Computed values

* rhombohedral ordered In₀.₄Ga₀.₆N [R3m]: PET-MAD-S 1.6 (machine-learned potential) lowest Γ-point phonon frequency excluding acoustic modes (imaginary reported as negative) 59.98 cm⁻¹
* C15 ScAl2 [Fd-3m], +3% biaxial strain in the (001) plane: r2SCAN lowest Γ-point phonon frequency excluding acoustic modes (imaginary reported as negative) 157.6 cm⁻¹
* GeSnO3 [Amm2]: PBE lowest Γ-point phonon frequency excluding acoustic modes (imaginary reported as negative) -218.7 cm⁻¹
* tetragonal AlPS₄ [P-42c], +1% biaxial strain parallel to (001): PET-MAD-S 1.6+D3(BJ) (machine-learned potential) lowest Γ-point phonon frequency excluding acoustic modes (imaginary reported as negative) 64.19 cm⁻¹
* cubic LaPtSb [F-43m], lattice fixed to that of HoPtSb: PBEsol lowest Γ-point phonon frequency excluding acoustic modes (imaginary reported as negative) 125.9 cm⁻¹
* delafossite AgAlO₂ [R-3m], uniaxial strain ∥ [0001]: -3.6%: PBE lowest Γ-point phonon frequency excluding acoustic modes (imaginary reported as negative) 86.79 cm⁻¹
* monoclinic InGa₂Al₃N₆ [Pm]: r2SCAN lowest Γ-point phonon frequency excluding acoustic modes (imaginary reported as negative) 104.9 cm⁻¹
* ZrTiO4 [P21212], -1.5% biaxial strain in the (010) plane: PBE lowest Γ-point phonon frequency excluding acoustic modes (imaginary reported as negative) 96.04 cm⁻¹, one-third of the trace of the high-frequency dielectric tensor 6.252, static refractive index n(0) averaged over directions 2.500 [measured: ZrTiO4 (Pbcn): refractive index = 2.2 (film, at 500 nm)]
* Li2AlBZrO6 [R3m]: MACE-MPA-0 (machine-learned potential) lowest Γ-point phonon frequency excluding acoustic modes (imaginary reported as negative) -213.6 cm⁻¹
* orthorhombic ordered PbZr₀.₅Ti₀.₅O₃ [Pmm2], -0.5% biaxial strain parallel to (001): PBEsol lowest Γ-point phonon frequency excluding acoustic modes (imaginary reported as negative) 41.49 cm⁻¹
* Zr5SiN8 [R-3m]: PET-OMat-S (machine-learned potential) lowest Γ-point phonon frequency excluding acoustic modes (imaginary reported as negative) -117.9 cm⁻¹
* GaSb, +2.4% biaxial strain parallel to (110), zero out-of-plane strain: LDA lowest Γ-point phonon frequency excluding acoustic modes (imaginary reported as negative) 210.7 cm⁻¹
* Cu2ZnSnSe4 [I-42m], at 2 GPa: MACE-MPA-0 (machine-learned potential) lowest Γ-point phonon frequency excluding acoustic modes (imaginary reported as negative) 53.37 cm⁻¹
* cubic ordered Ba₀.₅Sr₀.₅ZrO₃ [Fm-3m]: MACE-MPA-0+D3(BJ) (machine-learned potential) lowest Γ-point phonon frequency excluding acoustic modes (imaginary reported as negative) -147.6 cm⁻¹
* orthorhombic AgLiTa₂S₆ [Cmmm]: MACE-MPA-0 (machine-learned potential) lowest Γ-point phonon frequency excluding acoustic modes (imaginary reported as negative) -169.0 cm⁻¹
* ScB5N6 [P3m1]: MACE-MPA-0 (machine-learned potential) lowest Γ-point phonon frequency excluding acoustic modes (imaginary reported as negative) 69.40 cm⁻¹